Computed values

MoW2Si6 (space group Fmmm), neutral silicon vacancy (next to 3 Mo, 5 Si and 2 W), relative to the pure elements, supercell of 27 atoms by MACE-MPA-0 (machine-learned potential) -> E_form 2.02 eV
Al4PAs3 (space group Pmm2), neutral P vacancy, 32-atom cell, from the pure elements by LDA (remark: doubtful: it includes the strain energy of another functional's geometry) -> E_form 4.51 eV
ordered Sn0.25Ge0.5Si0.25O2 (space group P2), neutral germanium vacancy (site 2 of 2), relative to the pure elements, supercell of 24 atoms by PBEsol -> E_form 11.09 eV
Cd3S2Se (space group P3m1), neutral selenium vacancy, relative to the pure elements, supercell of 24 atoms by PBE -> E_form 2.62 eV
ZrS2, neutral S vacancy in a sheet, under -0.75% of biaxial strain in its plane, 36-atom cell, S-rich by MACE-MPA-0 (machine-learned potential) -> E_form 2.07 eV
ordered Zr0.5Ti0.5Si2 (space group Amm2), neutral titanium on the zirconium site, relative to the pure elements, supercell of 30 atoms by PBE -> E_form 0.48 eV
ZnSiO3 (space group R32), neutral oxygen vacancy (4-fold site), relative to the pure elements, supercell of 40 atoms by LDA (remark: doubtful: it includes the strain energy of another functional's geometry) -> E_form 4.76 eV
marcasite-type RuSb2, neutral ruthenium on the antimony site, antimony-rich, 24 atoms/cell by r2SCAN -> E_form 4.36 eV
ordered Ta0.5Nb0.5N (space group P-6m2), neutral boron interstitial defect, relative to the pure elements, supercell of 36 atoms by MACE-MPA-0 (machine-learned potential) -> E_form 3.16 eV
Ge5Si2C (space group P3m1), neutral carbon on the silicon site (site 1 of 2), relative to the pure elements, supercell of 32 atoms by PBE (remark: doubtful: it includes the strain energy of another functional's geometry) -> E_form 1.24 eV
scheelite-type ZrSiO4, neutral silicon on the zirconium site, relative to the pure elements, supercell of 24 atoms by r2SCAN -> E_form 6.83 eV
BaCdAlSi2 (space group P3m1), neutral Cd vacancy, 30-atom cell, from the pure elements by AM05 (remark: doubtful: it includes the strain energy of another functional's geometry) -> E_form 0.39 eV